Computed values

## CaMgSi2As4 (space group I-4)
at 0 K, r²SCAN results
max. clamped EO coefficient rij: 1.53 pm/V
clamped (n³r)_max: 45.0 pm/V
max. n³r^S/ε (ε parallel to the field): 2.83 pm/V

## Ba3Y4O9 (space group R-3c)
DFT (r2SCAN) results
elastic shear modulus: 50 GPa
Young's modulus: 130 GPa

## Pd4ZnAl3 (space group I4/mmm)
DFT (r2SCAN) results
elastic shear modulus: 52 GPa
Young's modulus: 142 GPa

## Sc2Fe3Al (space group R-3m)
revTPSS results
maximum magnetic moment on an individual atom: 1.61 μ_B
μ_0M_s: 0.50 T
magnitude of the spin polarization at the Fermi level: 15 %
energy of the lowest non-ferromagnetic order relative to the ferromagnetic state: 7 meV per magnetic atom

## GeTeSe (space group I212121)
r²SCAN+rVV10 results
ρ_calc: 5.03 g cm⁻³
signed distance to the hull of all other phases (positive above): 21 meV per atom
E_coh: 3.24 eV per atom
lab value: GeTeSe (β): density = 5.2 g/cm³ (after shock compression)

## TaWO5 (space group C2/c)
r²SCAN+U results
ΔHf: -2.63 eV per atom

## (BF3)(PF3) (space group P1), (11-1) surface
r²SCAN+rVV10 results
surface energy σ: 0.10 J/m2

## SrCa3Sb4S8F4 (space group P1)
DD-r²SCANH with spin-orbit coupling results
theoretical band gap: 1.95 eV

## FeRh15O24 (space group P1)
r²SCAN+U results
maximum magnetic moment on an individual atom: 3.89 μ_B
μ_0M_s: 0.00 T
energy of the lowest non-ferromagnetic order relative to the ferromagnetic state: -5 meV per magnetic atom

## NaGa(CN2)2 (space group Pnma)
PBE0 results
bandgap calculated with the PBE0 hybrid functional: 5.52 eV

## Y8SiP6 (space group Fm-3m)
a learned potential, Reuss's bound at 300 K, on a structure that the potential relaxed and DFT didn't results
KR (300 K, MLIP): 79.1 GPa

## Ba2Zn5O7 (space group Cmc21)
DFT (r2SCAN) results
minimum principal strain per unit electric field along the polar axis: -26.2 pC/N
k²_max (thickness-shear mode): 47.6 %
largest thin-film transverse piezoelectric coefficient e31,f: 3.67 C/m²
highest thin-film figure of merit for energy harvesting (e31,f²/ε): 63.8 GPa

## Zn3TiSn2N6 (space group Pmc21)
hybrid DFT (HSE06) results
theoretical Eg^dir: 2.37 eV

## D022 TaAl3
DFT (r2SCAN) results
magnetization M: 0.00 μB per atom

## YRu2 (space group Fd-3m)
r²SCAN, from the Fermi surface results
average unscreened plasma frequency: 3.88 eV

## InF3 (space group Cmcm)
hybrid DFT (HSE06) results
theoretical Eg^dir: 6.47 eV
lab value: InF3 (R-3c): band gap = 8.2 eV